Computed values

Task: estimate the r2SCAN+U+rVV10 shifted to the HSE06 gap result for HgTi2Br6 (space group C2/m, monoclinic).
Answer: calculated E_onset − E_g 0.30 eV, energy at which direct absorption first reaches 10 per micrometre 3.36 eV, direct absorption coefficient at 589 nm 0.30 per μm and ideal solar cell efficiency for a 0.5 μm thick absorber with direct absorption only 17.0 %

Task: estimate the r2SCAN meta-GGA result for Zr4BiAsP2 (space group P-6m2, hexagonal).
Answer: volume per atom 21 Å3/atom

Q: What does r2SCAN meta-GGA give for ScFeP (space group P21/m, monoclinic)?
A: The orbital-resolved DOS at E_F for Sc 3d (eV⁻¹ per Sc atom) is 0.28, the orbital-resolved DOS at E_F for Fe 3d (eV⁻¹ per Fe atom) is 0.52 and the orbital-resolved DOS at E_F for P 3p (eV⁻¹ per P atom) is 0.056.

Task: estimate the r2SCAN+rVV10 result for Ba2AgO2Br (space group R-3m, rhombohedral).
Answer: EFG V_zz (O) 8.50 ×10²¹ V/m², asymmetry parameter η of the O EFG tensor 0.00, absolute value of the nuclear quadrupole coupling constant of oxygen 5.26 MHz, O NQR frequency ν_NQR (highest line) 1.58 MHz, EFG V_zz (Br) 2.43 ×10²¹ V/m² and asymmetry parameter η of the Br EFG tensor 0.00

Task: estimate the r2SCAN meta-GGA result for TiTa2Sb (space group P42/mmc, tetragonal).
Answer: EFG V_zz (Ti) 0.34 ×10²¹ V/m², asymmetry parameter η of the Ti EFG tensor 0.51, absolute value of the nuclear quadrupole coupling constant of titanium 2.01 MHz, Ti NQR frequency ν_NQR (highest line) 0.419 MHz, EFG V_zz (Ta) -8.37 ×10²¹ V/m² and asymmetry parameter η of the Ta EFG tensor 0.70

Task: estimate the r2SCAN meta-GGA result for In2AsSe (space group R-3m, rhombohedral).
Answer: EFG V_zz (In) 2.28 ×10²¹ V/m², asymmetry parameter η of the In EFG tensor 0.00, absolute value of the nuclear quadrupole coupling constant of indium 42.6 MHz, In NQR frequency ν_NQR (highest line) 7.10 MHz, EFG V_zz (As) 0.97 ×10²¹ V/m² and asymmetry parameter η of the As EFG tensor 0.00

Task: estimate the r2SCAN meta-GGA result for Ba6Ag5Bi (space group Immm, orthorhombic).
Answer: electronic density of states at the Fermi level N(E_F) 0.79 per eV per atom

Q: What does r2SCAN meta-GGA give for Sc12Co6Te (space group Im-3)?
A: The mean atoms-in-molecules (AIM) basin volume for Sc is 14.0 Å^3, the mean atoms-in-molecules (AIM) basin volume for Co is 24.2 Å^3 and the mean atoms-in-molecules (AIM) basin volume for Te is 40.1 Å^3.